| Crystal | System | Theory | Minimum nonbonded C(ads)···Cl(surf) distance [Å] |
|---|---|---|---|
| benzotriazole adsorbed on Si(100)-(2×1), with one Cl on each dimer atom | non-dissociative adsorption, θ = 0.85 nm⁻² | r2SCAN+rVV10 | 3.38 |